DFT results

NbMo3Se8 (No. 25); PBE+D3(BJ); formation energy from the elements -0.72 eV per atom
alpha-quartz SiO2, (0001) face, slab thickness = 7.3 Å; DFT-PBE; electron affinity 4.78 eV [observed: SiO2 (amorphous): electron affinity = 0.9 eV (300 K, approximate)]
RhCoAl2 (No. 123); DFT-PBE; net magnetic moment μ 0.06 μB per atom
Al2PSb (No. 160); DFT-HSE06; calculated min. direct gap 1.132 eV
romarchite (SnO), Sn_i⁰ defect, 32-atom supercell, Sn-rich conditions; PET-MAD-S 1.6 (machine-learned potential) (remark: doubtful: it includes the strain energy of another functional's geometry); defect formation energy 4.26 eV
W3MoSi8 (No. 10); DFT-PBEsol; a-axis lattice constant 4.519 Å; unit-cell edge length b 4.527 Å; lattice constant c 7.836 Å
TaNbO5 (No. 6), W_Ta defect, biaxially strained by +2.4% in the ordered crystal's own (001) plane, 1 out of 4; DFT-PBEsol; a-axis lattice constant 3.931 Å; unit-cell edge length b 3.945 Å; lattice constant c 6.691 Å; doped-site bond distance d_avg, averaged over the 6 nearest neighbours 1.951 Å; ΔV/V (per-atom volumes) -0.259 %
MoGeSi (No. 107), (110) face, slab thickness = 11.5 Å; PW91; near-Fermi-level density of states (DOS, window half-width ≈ 0.2 eV) 0.536 states/eV per atom
Si2Te3S (No. 5); DFT-PBE; directionally averaged hole effective mass (harmonic mean) 0.799 m_e; polycrystalline shear modulus in the Voigt-Reuss-Hill approximation 11.08 GPa; isotropic Young's modulus in the Voigt–Reuss–Hill (VRH) scheme 26.85 GPa; highest Γ-point phonon frequency of the simulation cell 456.0 cm⁻¹; enthalpy of mixing ΔH_mix from the I-42d end members SiS2 and SiTe2 20.23 meV per atom; ν (Hill average) 0.211
BaCu2As2 (No. 139), Ni_Cu defect, sublattice concentration 1/10; DFT (LDA); near-Fermi-level density of states (DOS, window half-width ≈ 0.4 eV) 0.444 states/eV per atom
ZnS (No. 160), V_Zn⁰ defect (site 1 of 4), 32-atom supercell, Zn-rich conditions; DFT-PBEsol; defect formation energy 4.02 eV
ZnGeBr6 (R3), sheet, 5 layers; HSE06@PBE (remark: doubtful); electron affinity 5.44 eV
CoPd (No. 59), (100) face, slab thickness = 6.6 Å; DFT (LDA); WF 4.55 eV
Ti2CuAl (Pmmm); DFT (LDA) (remark: doubtful: it includes the strain energy of another functional's geometry); formation energy from the elements -0.24 eV per atom
Pt2SSe2Te (No. 156); PBE+D3(BJ); a-axis lattice constant 3.801 Å; lattice constant c 9.619 Å; D_calc 9.763 g/cm3; mean nearest-neighbour (NN) spacing 2.533 Å; average spacing between neighboring layers 9.619 Å
Fe2PBr (P4mm), sheet, 2 layers; DFT (LDA) (remark: doubtful); WF 4.24 eV